- freestanding ZrO₂ membrane with (111) faces and 4 cation layers, derived from the polar oIII polymorph (Pca2_1), polar axis c, bare: HSE06 on r2SCAN+rVV10 geometries (remark: not checked against measurements; includes the effect of the field from its faces' net charge) surface excess energy per unit area relative to the parent crystal, averaged over both sides 1.218 J/m^2, E_rel (reference: bulk monoclinic P21/c) 497.4 meV per cation
- freestanding HfO₂ membrane with (101) faces and 3 cation layers, derived from the polar oIII polymorph (Pca2_1), polar axis c, bare, faces named by its polarization as cut: one-shot HSE06 on r2SCAN+rVV10 orbitals and geometries (remark: not checked against measurements; the film left that phase as it relaxed, and what it became depends on the search) surface excess energy per unit area relative to the parent crystal, averaged over both sides 1.576 J/m^2, E_rel (reference: bulk monoclinic P21/c) 1265.3 meV per cation
- slab model of the tetragonal Hf₀.₅Zr₀.₅O₂ (100) surface (P42/nmc, free-standing, 7 cation layers), indexed on a 3.6 × 3.6 × 5.2 Å cell, Hf and Zr in alternate planes, bare: r2SCAN+rVV10 (remark: not checked against measurements; the film left that phase as it relaxed, and what it became depends on the search) surface excess energy per unit area relative to the parent crystal, averaged over both sides 1.788 J/m^2, E_rel (reference: bulk monoclinic P21/c) 686.0 meV per cation, vacuum-level difference ΔE_vac between the two sides (absolute value) 0.00 eV